Calculated properties

HISS gives SnCu2Pd2 [I4mm] (fixed Au2Cu2Sn cell) an electronic DOS in a window of about ±0.2 eV centered on the Fermi energy of 0.261 states/eV per atom.
SG4 gives NiAgY [Imma] an electronic DOS in a window of about ±0.2 eV centered on the Fermi energy of 0.657 states/eV per atom.
LDA predicts that GaAgZr4 [I422] (ε_[100] = -0.8%, uniaxial) has an electronic DOS in a window of about ±0.2 eV centered on the Fermi energy of 1.160 states/eV per atom.
SCAN+rVV10 gives WPt3In2 [P4/mmm] an electronic DOS in a window of about ±0.2 eV centered on the Fermi energy of 0.509 states/eV per atom.
HSE06 gives ZnCa4 [I4/m] an electronic DOS in a window of about ±0.2 eV centered on the Fermi energy of 0.910 states/eV per atom.
HSE06 gives ordered CuS0.5Te0.5 [P-4m2] an electronic DOS in a window of about ±0.2 eV centered on the Fermi energy of 0.431 states/eV per atom and a Fermi-surface average of v_F of 6.238 10⁵ m/s.
WC predicts that Zr4Hf2B3C [C2] has an electronic DOS in a window of about ±0.2 eV centered on the Fermi energy of 0.617 states/eV per atom.
PBEsol gives Y3SnC [Pm-3m] an electronic DOS in a window of about ±0.2 eV centered on the Fermi energy of 0.426 states/eV per atom, a G_Hill of 67.49 GPa, an E_Hill of 161.4 GPa, an elastic stiffness coefficient c11 of 195.9 GPa, an elastic stiffness coefficient c12 of 34.81 GPa and an elastic stiffness coefficient c44 of 59.96 GPa.
PBEsol gives ScCa2C3 [Immm] an electronic DOS in a window of about ±0.2 eV centered on the Fermi energy of 0.337 states/eV per atom, a ħω_p (directional average) of 3.157 eV and a ρ × λ (directional average) of 22.72 10⁻¹⁶ Ω m².
r²SCAN predicts that Cu5Ge [R32] (+2.4% biaxial strain parallel to (0001)) has an electronic DOS in a window of about ±0.2 eV centered on the Fermi energy of 0.302 states/eV per atom, a strain energy E_s of 10.74 meV/atom and a mean in-plane stress (negative in compression) of 5.553 GPa.
HSE06 gives Al2Ca6N [C2/m] an electronic DOS in a window of about ±0.2 eV centered on the Fermi energy of 0.881 states/eV per atom.
LDA (VWN) gives NiAuSn [I4/mmm] (+0.75% uniaxial strain along [100]) an electronic DOS in a window of about ±0.2 eV centered on the Fermi energy of 0.672 states/eV per atom.
r²SCAN gives AgZnZrHf [P4mm] an electronic DOS in a window of about ±0.2 eV centered on the Fermi energy of 0.371 states/eV per atom, a Fermi-surface average of v_F of 4.876 10⁵ m/s, a ħω_p (directional average) of 3.619 eV, an in-plane Drude plasma frequency of 4.034 eV, a bare c-axis plasma frequency ω_p,c of 2.600 eV and a ρ × λ (directional average) of 20.25 10⁻¹⁶ Ω m².
PBEsol gives SnLaN [P4/nmm] (fixed LaSnO cell) an electronic DOS in a window of about ±0.2 eV centered on the Fermi energy of 0.851 states/eV per atom, a ħω_p (directional average) of 4.094 eV, an in-plane Drude plasma frequency of 4.836 eV, a ρ × λ (directional average) of 13.31 10⁻¹⁶ Ω m² and a product of resistivity and electron mean free path in the ab plane of 9.767 10⁻¹⁶ Ω m².
HSE12s+SOC gives CoNbGe [P63mc] an electronic DOS in a window of about ±0.2 eV centered on the Fermi energy of 0.223 states/eV per atom.
vdW-DF3-opt2 gives α-tin [Fd-3m] an electronic DOS in a window of about ±0.2 eV centered on the Fermi energy of 0.083 states/eV per atom.
r2SCAN+D3(BJ)-ATM+SOC predicts that InAuPdTi [F-43m] (fixed TiPdCuIn cell) has an electronic DOS in a window of about ±0.2 eV centered on the Fermi energy of 0.516 states/eV per atom and a Fermi-surface average of v_F of 4.514 10⁵ m/s.
revTPSS gives PtSi2 [Fm-3m] an electronic DOS in a window of about ±0.2 eV centered on the Fermi energy of 0.305 states/eV per atom and a Fermi-surface average of v_F of 6.388 10⁵ m/s.
r2SCAN+rVV10 gives ordered MoSi0.5Ge0.5 [Cmmm] (fixed Ti2SiGe cell) an electronic DOS in a window of about ±0.2 eV centered on the Fermi energy of 0.844 states/eV per atom and a Fermi-surface average of v_F of 4.848 10⁵ m/s.
r²SCAN predicts that VPd3Au2 [Cmmm] (remark: not the ground state) has an electronic DOS in a window of about ±0.2 eV centered on the Fermi energy of 0.592 states/eV per atom, a spin polarization near the Fermi level of 38.87 % and a maximum site-projected spin moment of 1.981 μB.
PBEsol+D3(BJ) gives AgSrSi3 [I4mm] an electronic DOS in a window of about ±0.2 eV centered on the Fermi energy of 0.231 states/eV per atom.
r2SCAN+SOC gives La2Ru2GeSi [P4mm] (at 6 GPa) an electronic DOS in a window of about ±0.2 eV centered on the Fermi energy of 0.730 states/eV per atom.
LDA+SOC predicts that WPd2Ag [P4/mmm] has an electronic DOS in a window of about ±0.2 eV centered on the Fermi energy of 0.493 states/eV per atom and a Fermi-surface average of v_F of 5.205 10⁵ m/s.
vdW-DF3-opt1 predicts that InTi3Si2 [P4/mmm] has an electronic DOS in a window of about ±0.2 eV centered on the Fermi energy of 0.658 states/eV per atom.
HSE06 predicts that Zr4CN2O [P2/m] (fixed Ti4CN2O cell) has an electronic DOS in a window of about ±0.2 eV centered on the Fermi energy of 0.216 states/eV per atom.
optB88-vdW predicts that In2Te [Cmcm] (+2% biaxial strain parallel to (100)) has an electronic DOS in a window of about ±0.2 eV centered on the Fermi energy of 0.401 states/eV per atom.
PBEsol+SOC predicts that Mn2ScSi2 [I4/mmm] (fixed ErMn2Si2 cell) has an electronic DOS in a window of about ±0.2 eV centered on the Fermi energy of 0.604 states/eV per atom, a maximum site-projected spin moment of 1.869 μB and a maximum absolute site-resolved orbital moment m_orb of 0.027 μB.
HSE12s gives Al3V4 [I4/mmm] an electronic DOS in a window of about ±0.2 eV centered on the Fermi energy of 0.329 states/eV per atom.
LDA gives CuPtMg2 [P4/mmm] (remark: doubtful) an electronic DOS in a window of about ±0.2 eV centered on the Fermi energy of 0.313 states/eV per atom and a Fermi-surface average of v_F of 8.671 10⁵ m/s.
rev-vdW-DF2 gives Ga3ZnY4 [P4/mmm] an electronic DOS in a window of about ±0.2 eV centered on the Fermi energy of 0.545 states/eV per atom.
r2SCAN+rVV10 gives Cd2Ti [P4/nmm] (remark: doubtful) an electronic DOS in a window of about ±0.2 eV centered on the Fermi energy of 0.589 states/eV per atom.
r2SCAN+rVV10 predicts that Hf2ZrS3Te3 [P3m1] has an electronic DOS in a window of about ±0.2 eV centered on the Fermi energy of 0.217 states/eV per atom.